Simulation summary

We ran PBEsol ΔSCF on r2SCAN+rVV10 geometries on a surface O atom (bonded to H and Si, and to Ta of the adsorbate; donating an H bond to O; 0.2 Å above the adsorbate-free surface's top heavy atom) beside intact adsorbed TaCl5 on α-quartz SiO2(0001) with 9.7 geminal silanols per nm² (coverage 0.70 per nm²) (remark: its lab check passed, but had no case like this) and found that its core-level O 1s binding energy (from the vacuum level of the adsorbate-free surface, calibrated to one measured line) is 538.97 eV and its core-level O 1s binding-energy shift (relative to the substrate's own line) is 0.99 eV.